Computed values

According to r2SCAN on HSE06 geometries, a substitutional In impurity at the Ga site complexed with a substitutional Zn impurity at the Ga site in gallium nitride (charge 0, spin 1/2, about Cs symmetry, nucleus: Ga with 4 N at 1.91 to 1.95 Å, 3.8 Å from the atom with the most spin, mean of 2 alike) (remark: the isotropic part lacks core polarization; in a test radical the isotropic part was over 25% off the all-electron value) has a ⁶⁹Ga isotropic hyperfine coupling of -31.9 MHz and a ⁶⁹Ga anisotropic hyperfine parameter b (A∥ = a + 2b) of -0.87 MHz.
According to r2SCAN on HSE06 geometries, a substitutional Co impurity at the Si site in zincblende Si0.5Ge0.5 (an ordered alloy, charge -1, spin 1, about Cs symmetry, nucleus: Ge with 3 Si at 2.39 to 2.41 Å and 1 Co at 2.41 Å, 2.41 Å from the atom with the most spin) (remark: rough, as it's sensitive to the k-mesh; the isotropic part lacks core polarization) has a ⁷³Ge isotropic HF parameter a of 12.1 MHz and an anisotropic ⁷³Ge hyperfine coupling constant b (A∥ = a + 2b) of 3.71 MHz.
At the PBEsol ΔSCF on r2SCAN+rVV10 geometries level, a surface Zr atom (bonded to 6 O, and to F of the adsorbate; 1.6 Å below the adsorbate-free surface's top heavy atom) beside intact adsorbed SF6 on monoclinic ZrO2(-111) hydroxylated to 4.5 bridged OH groups/nm² (coverage 0.75 × 10¹⁴ cm⁻²) (remark: its lab check passed, but had no case like this; less sure for a transition metal in a compound) shows a XPS chemical shift of Zr 3d5/2 from the substrate component of -0.17 eV.
According to r2SCAN, a Ga atom (bonded to 4 O; 3.44 Å from the defect) at interstitial H (charge -1; as a hydroxyl; nearest metals Ga at 2.4 Å, Ga at 2.5 Å, Ga at 2.6 Å, Ga at 3.1 Å and Ga at 3.2 Å) in non-crystalline Ga-Zn oxide of metal composition Ga:Zn = 5:1 (remark: such values missed their lab check; a learned potential made the glass; metals trap two of the electrons; includes a lasting rearrangement of the glass) has a ⁷¹Ga quadrupolar coupling constant C_Q of -10.5 MHz and an EFG asymmetry parameter η of 0.79.
At the r2SCAN+rVV10 on r2SCAN geometries level, an Ir atom dissolved interstitially in amorphous La2Si2O7 (charge state +3, EF at midgap, averaged over the lowest-energy site of each cell) (remark: not checked against measurements; a learned potential made the glass) shows a solution energy relative to bulk Ir of 4.55 eV and a solution energy referenced to the isolated Ir atom of -3.03 eV.
At the LAK on r2SCAN geometries level, an In atom (bonded to 5 O; to 6 O without the defect; 4.00 Å from the defect) at interstitial H (charge -1; as a hydroxyl; nearest metals Zn at 2.2 Å, In at 2.4 Å, In at 2.5 Å, In at 2.7 Å and In at 3.1 Å) in non-crystalline In-Zn oxide of metal composition In:Zn = 5:1 (remark: such values missed their lab check, which had only other elements; a learned potential made the glass; the structure isn't a minimum in HSE06; it may ionize in a larger cell; metals trap two of the electrons, and in HSE06 such forms are almost never as stable as charge +1; includes a lasting rearrangement of the glass) shows a ¹¹⁵In quadrupole coupling C_Q (eQV_zz/h) of 118 MHz.
At the PBEsol ΔSCF on r2SCAN geometries level, a substitutional B impurity at the Si site complexed with a substitutional Hf impurity at the Si site in β-silicon nitride [P63/m] (charge -1, atom: B with 4 N at 1.52 to 1.77 Å, part of the defect) (remark: such values missed their lab check, which had only other elements) shows a B 1s core-level shift with respect to B_Si in the -1 charge state of -0.04 eV.
At the TASK on r2SCAN geometries level, zinc-doped AlP (F-43m) with a dopant concentration of 7.6×10²⁰ atoms/cm³ (3.12% of the aluminum replaced) (periodic dopants in the neutral charge state, lattice vectors of the r2SCAN-relaxed undoped host, spin-orbit effects omitted) (remark: the same calculation in HSE06 missed its lab check) shows a Drude effective mass for an equal density of holes in the rigid bands of the undoped host of 0.631 m₀ and an unscreened plasma energy Ep for an equal density of holes in the frozen band structure of the undoped crystal of 1.29 eV.
At the CCSD(T)//ωB97X-D3(BJ) level, gaseous PGMEA (name: 1-methoxy-2-propyl acetate) shows a vertical IE of 10.11 eV.
According to ωB97X-D3(BJ), gaseous Hf(OMe)4(PMe3) (name: tetramethoxo(trimethylphosphine)hafnium) has a net Hirshfeld charge on the Hf atom of 0.73 e, a least positive Hirshfeld partial charge on a methoxide ligand of -0.26 e, a highest sum of Hirshfeld atomic charges within one methoxide ligand of -0.24 e and a Hirshfeld fragment charge of PMe3 of 0.26 e.
According to r2SCAN-D4/SMD//B3LYP-D4, the wet chemical oxidation of the Ge-S bond in GeS2 (cluster model GeH2(OH)-SGeH3) by aqueous H2O2 (alternative path (not the lowest found) via multi-step oxidation, 3 extra explicit waters, 1 M etchant) (remark: this method missed its lab check) has a Δ‡G at 25 °C (greatest increase from the reactants or any preceding local minimum) of 89.5 kJ/mol.
At the HSE06 level, Bi on Si's site in α-quartz SiO2 [P3221] (charge 0, spin 1/2, about C1 symmetry, nucleus: O with 2 Si at 1.59 to 1.60 Å, 2.54 Å from the atom with the most spin) shows an isotropic ¹⁷O hyperfine constant A_iso of -8.85 MHz, an A_dip(¹⁷O) (A∥ = A_iso + 2A_dip) of -2.35 MHz, a ¹⁷O nuclear quadrupole coupling e²Qq/h of -5.17 MHz, an EFG asymmetry parameter η of 0.20, a net spin within the atom's Voronoi cell of 0.013 electrons and an integrated s spin density inside the atomic PAW sphere of 0.001 electrons.
At the PBEsol on r2SCAN geometries level, substitutional Si on the W site in amorphous W36Si14N50 (site-averaged) (remark: not checked against measurements; a learned potential made the glass; some hops don't start from their lowest state; some hops end in hardly any well; sites were chosen for an easy hop of the host's atom) shows a vacancy-hop activation energy relative to W self-diffusion (migration barrier difference minus binding energy) of -0.63 eV.
According to HSE06 on r2SCAN+rVV10 geometries, an unsupported ultrathin film of rutile-phase TiO2 (P42/mnm) consisting of 4 cation planes parallel to (110) (2×1 cell with per-face substitution 1 × (3 O ⟶ 2 N), 38 Å² cell area) (remark: not checked against measurements; the k-mesh can miss a band edge) has an average ionization potential of the two surfaces of 7.19 eV, an average electron affinity (EA) of the top and bottom surfaces of 3.87 eV and a calculated energy gap (counting any surface states) of 3.32 eV.
According to HSE06, Re on W's site in free-standing monolayer 2H-WSe2 (remark: a charge is only barely stable; such values missed their lab check) has a trap level Et − Ev (0/-) of 1.96 eV, a trap depth Ec − Et (0/-) of 0.12 eV and a (0/-1) charge transition level relative to the vacuum level of -3.52 eV.
At the r2SCAN+rVV10//rev-vdW-DF2 level, the reaction AlH3(N(CH3)3)* → AlH2(N(CH3)3)* + H* on Al/Rh-terminated RhAl(110) precovered with 11.9 F per nm² (surface cell area 1.01 nm²) (remark: the same calculation in rev-vdW-DF2 missed its lab check on clean surfaces' barriers; the layer has a lower arrangement that the search missed; the saddle has no imaginary mode on a rigid slab; the surface itself rearranges; counts from the reactant's rearranged layer; may include a further rebuilding of the surface; the saddle is mainly another motion than the bond's breaking; the clean surface's value is doubtful) shows a ΔETS relative to the clean surface (gas-phase reference for both) of -1.10 eV.
According to r2SCAN, an O atom (bonded to 1 In and 3 Zn; 2.92 Å from the defect) at an O vacancy holding two H (charge 0; as two H on metals; the missing O was bonded to 2 In and 2 Zn; nearest metals Zn at 1.9 Å, In at 2.2 Å, In at 2.5 Å, Zn at 2.7 Å and Zn at 3.6 Å) in non-crystalline In-Zn oxide of metal composition In:Zn = 1:5 (remark: such values missed their lab check; a learned potential made the glass) has a nuclear quadrupole coupling constant C_Q of ¹⁷O of 1.97 MHz and an EFG asymmetry parameter η of 0.61.
According to r2SCAN on r2SCAN+rVV10 geometries, a Cl atom (bonded to Hf of the surface; accepting an H bond from O) of reacted AlCl3 (split into AlCl2 (on Hf and O) and Cl (on Hf)) on hydroxylated monoclinic HfO2(001), with 7.6 bridging OH per nm² (coverage 0.95 per nm²) (remark: other products may be lower) has a Bader charge on Cl in the ground state of -0.70 e, a Bader charge on Cl in the core-hole state, including the charge of the hole of 0.04 e and a core-hole-induced increase in the adsorbate's Bader electron count (overestimates CT) of 0.23.
According to RPBE//rev-vdW-DF2, the splitting of surface-bound AlH(CH3)2 into surface-bound Al(CH3)2 and H on the Al/Co-terminated (110) face of CoAl already carrying 14.3 adsorbed aluminum atoms per square nanometer (surface cell area 0.91 nm²) (remark: an adsorbed state may be short-lived) has a reverse Ea relative to isolated adsorbed products of 0.09 eV.
According to ωB97M-V//ωB97X-D3(BJ), the gas-phase reaction Ru(C2H5)Cp(CO)2 + Si(OH)3(Si(OH)3) → Ru(Si(OH)3)(C2H5)(CO)2 + Si(OH)3(cyclo[CHCHCHCHCH]) (second reactant: a molecular model of an oxygen vacancy, which is an Si-Si bond; surface modeled: silica) has an Eckart-barrier tunneling enhancement factor at the highest saddle point at 100 °C of 1, an Eckart-barrier tunneling enhancement factor at the highest saddle point at 200 °C of 1, an Eckart-barrier tunneling enhancement factor at the highest saddle point at 300 °C of 1 and an Eckart-barrier tunneling enhancement factor at the highest saddle point at 400 °C of 1.
At the RPBE on r2SCAN geometries level, an Nb atom dissolved interstitially in amorphous TaN (initially placed in the largest voids and relaxed, averaged over sites) (remark: not checked against measurements; a learned potential made the glass; an estimate, as the glass settled further at some sites) shows a solution energy relative to bulk Nb of 0.49 eV.
According to HSE06, a Zr atom (bonded to 6 O at 1.98 to 2.25 Å; 2.5 Å from the defect's centre; 6.5 Å into the orthorhombic Hf0.5Zr0.5O2 from the other interface) at an O vacancy (charge +2; 4.5 Å into the orthorhombic Hf0.5Zr0.5O2 from the interface) in a stack of o-Hf0.5Zr0.5O2(100) on a-SiO2 (remark: one small model of the interface; the alloy is an ordered stand-in; includes a wider rearrangement of the stack) has a net charge on Zr from ground-state IAO population analysis of 1.58 e.
According to HISS + one-dimensional multiphonon theory with HSE06 coupling, a vacancy of Se in zinc-blende ZnSe [F-43m] (net spin 1 μB at charge +1 and 0 μB at charge 0) (remark: one charge is never the lowest (negative U); one vibration describes it poorly; other routes probably dominate; such values missed their lab check badly, and real capture can be far faster) has a σp(T = 300 K) for direct multiphonon capture of a hole at a defect of charge 0 of 3.5e-15 cm².
At the LDA on PBEsol geometries level, randomly distributed Si_Cr substitutional defects in trichromium silicide [Pm-3n] (6.2 per 100 lattice sites, i.e. 8% of the Cr sublattice, ferromagnetic initialization) shows a g(EF), electronic density of states per atom at the Fermi level of 0.73 states/(eV atom).